Calculated properties

- GeSbF$_5$ [P1, triclinic]: HSE06+BSE binding energy of the lowest Q = 0 exciton 1.098 eV, optical gap (lowest bright exciton) 4.509 eV, index of refraction at 589 nm (excitons included) 1.964
- LaTaO4 [Cmc21], +2.25% shear strain between [001] and [100]: HSE06+BSE (remark: doubtful) binding energy of the lowest Q = 0 exciton 0.428 eV, index of refraction at 589 nm (excitons included) 2.244
- Ti$_2$Al$_2$O$_7$ [C2/c, monoclinic]: HSE06+BSE binding energy of the lowest Q = 0 exciton 1.560 eV, optical gap (lowest bright exciton) 3.923 eV, index of refraction at 589 nm (excitons included) 2.031
- GaSnTlF$_6$ [P3, trigonal]: HSE06+BSE binding energy of the lowest Q = 0 exciton 0.891 eV, optical gap (lowest bright exciton) 4.592 eV, index of refraction at 589 nm (excitons included) 1.930